First-principles data

compound, space group, case, measured, method, theoretical electronic band gap [eV]
zinc-blende aluminum arsenide, F-43m, "+1% [111] uniaxial strain, lateral dimensions fixed", "unstrained AlAs (zincblende, F-43m): band gap 2.15 eV (300 K, indirect, excitonic gap, photoluminescence)", HSE06@PBE, 2.1